PrAgPb in P6$_{3}$mc / r²SCAN / optical dielectric constant (real part, 633 nm) 2.7 / imaginary part of the dielectric constant at a wavelength of 633 nm 27
SrIrAs in I4$_{1}$md / r²SCAN / optical dielectric constant (real part, 633 nm) 1.2 / imaginary part of the dielectric constant at a wavelength of 633 nm 14